Task: estimate the TASK on r²SCAN geometries result for SiGe (F-43m) with Bi on 0.926% of the Ge sites (2.2×10²⁰ cm⁻³) (ordered alloy, periodic array of neutral dopants, at the undoped r2SCAN lattice, no spin-orbit coupling) (remark: the same calculation in HSE06 missed its lab check).
Answer: calculated change in Eg with doping (host-like valence edge to host-like conduction edge) -0.032 eV

Q: What does transition-state theory on optB88-vdW//r²SCAN+rVV10 (no better than guessing on published processes) give for the initial uptake of HfCl4 after the inhibitor ethanol (100 Pa; a layer with a one-molecule gap in each cell wherever it stays) on TiN(100) (bare) versus OH-terminated a-SiO2 at 4.1 per nm² (precursor at 10 Pa) (remark: r2SCAN+rVV10 missed its lab check on sticking probabilities; first steps on ideal surfaces, not a film's selectivity; one patch of a glass that a learned potential made; the slab has a lower form; this approach missed its lab check on selectivity; uptake on TiN(100) is rough)?
A: The log₁₀ of the uptake-rate ratio of TiN(100) to SiO2 at 150 °C is -0.9, the log₁₀ of the uptake-rate ratio of TiN(100) to SiO2 at 250 °C is -1.6 and the log₁₀ of the uptake-rate ratio of TiN(100) to SiO2 at 350 °C is -1.9.